First-principles data

compound  theory  distance to the nearest Hf atom (at the step's foot) [Å]  magnitude of its Hirshfeld spin moment (at the step's foot) [μB]
isolated Rh adatom at the A-type step (square microfacet) of Hf(0001)  PBEsol  2.56  0.00